compound; symmetry; case; method; remark; lowest antisite pair formation energy [eV]
CsCdAuS2; Cmme; -; r2SCAN; -; 0.90
beta-iron monoboride; Pnma; -; r2SCAN; another defect is cheaper; 3.93
Ta5Ga3; I4/mcm; -; r2SCAN; -; 3.00
La6ZnSb15; Imm2; -; r²SCAN+rVV10; another defect is cheaper; 1.17
K2SnTe5; I4/mcm; -; r²SCAN+rVV10; -; 1.33
AgHg2GaTe4; I-42m; -; r2SCAN; -; 0.14
SrGa2Se4; Cccm; -; r2SCAN; another defect is cheaper; 4.11
TiMoSi; Pnma; elements: metals; r2SCAN; -; 0.58